Calculated properties

At the r2SCAN, from the optical spectrum level, Al4Ga4Cu3Ni (P-43m, No. 215) shows a Drude plasma frequency of 8.02 eV.